With r2SCAN with HSE06 band edges, we obtain for interstitial O in HoAsO4 (I41/amd) a number of unpaired electrons in the +2 charge state of 0.00, a number of unpaired electrons in the +1 charge state of 1, a number of unpaired electrons in the 0 charge state of 0.00, a number of unpaired electrons in the -1 charge state of 1 and a number of unpaired electrons in the -2 charge state of 0.00.
With r2SCAN+rVV10 with HSE06 band edges, we obtain for a native Te interstitial (Teᵢ) in zinc telluride (at the defect's most favorable μ limit) a formation energy in the +2 charge state with the Fermi level at the valence band maximum of 2.43 eV, a formation energy in the +1 charge state with the Fermi level at the valence band maximum of 2.20 eV, a formation energy in the 0 charge state with the Fermi level at the valence band maximum of 2.58 eV, a formation energy in the -1 charge state with the Fermi level at the valence band maximum of 5.57 eV and a formation energy in the -2 charge state with the Fermi level at the valence band maximum of 8.09 eV.
With HSE06 hybrid DFT, we obtain for the Sr₉Sn₃O₂ (10-10) surface (P-3m1) (terminated by a half layer of Sr, with SrSnO, 2 Sr and SrSn beneath, from the bulk band edges) an E_vac − E_VBM of 2.34 eV.
With r2SCAN with HSE06 band edges, we obtain for a native Si interstitial (Siᵢ) in Ca₃SiO (Imma) (at the defect's most favorable μ limit) a formation energy in the -2 charge state with the Fermi level at the valence band maximum of 3.55 eV.
With r2SCAN+rVV10 with HSE06 band edges, we obtain for N on Se's site in CsSnSe3 (P-1) (site 2i at 0.19 0.62 0.61) a number of unpaired electrons in the +2 charge state of 1, a number of unpaired electrons in the +1 charge state of 0.00, a number of unpaired electrons in the 0 charge state of 1 and a number of unpaired electrons in the -1 charge state of 0.00.
With r2SCAN meta-GGA, we obtain for the Rb₂Gd₄Cu₄S₉ (0 0 1) surface (C2/m) (Cu-terminated, with S beneath) a γ_surf of 0.52 J/m^2.
With HSE06 hybrid DFT, we obtain for the Ca₂Sn₃O₈ (1 0 0) surface (C2/m) (Ca-terminated, with 4 O beneath, from the bulk band edges) an electron affinity χ of 0.95 eV.
Calculations on the BaFe₂(P₂O₇)F₂ (1 0 0) surface (Pmmn) (terminated by a half layer of Fe, with 2 O beneath, from the bulk band edges) with HSE06 hybrid DFT yield an E_vac − E_VBM of 5.53 eV.
With r2SCAN meta-GGA, we obtain for the Y₂IrSi₂ (0 0 1) surface (C2/m) (Y-terminated, with Si beneath) an outward displacement of the outermost Y atoms relative to the slab centre of -0.03 Å.
With r2SCAN+rVV10, we obtain for the C₁₆H₁₂NiO₁₂ (1 0 2) surface (P-1) (H-terminated, with a half layer of H, O, O and CO₂ beneath) an outward displacement of the outermost H atoms relative to the slab centre of -0.19 Å.
With r2SCAN meta-GGA, we obtain for a hole trapped by its own lattice distortion in CuPt-ordered GaAs₀.₅P₀.₅ (remark: no self-trapped carrier was found) a polaron self-trapping energy of 0.00 eV.
Calculations on In on Mg's site in AgMg2InSe4 (I-42m) (in the growth that favours it most) with r2SCAN+rVV10 with HSE06 band edges (remark: further charges may be stable) yield a midgap formation energy of -0.05 eV.
Calculations on Hf on In's site next to a vacancy of Ga in InGaZnO4 (P2/m) (an ordered alloy) with r2SCAN meta-GGA (remark: Hf_In–v_Ga can rearrange into a lower defect; v_Ga can rearrange into a lower defect) yield a binding energy for (Hf_In–V_Ga)²⁻ formed from Hf_In⁺ + V_Ga³⁻ (> 0 is attractive) of 1.13 eV.
Calculations on the V₂PdC (10-11) surface (R-3m) (V-terminated, with C beneath) with r2SCAN meta-GGA yield a workfunction of 3.58 eV.
Calculations on the M-niobia (1 1 0) surface (terminated by 4 O, with 3 O beneath) with r2SCAN meta-GGA yield a γ_surf of 0.51 J/m^2.
Calculations on Sr₂Cu(BO₃)₂ (P2₁/c) with r2SCAN meta-GGA yield a net spin moment of 0.09 μ_B/atom.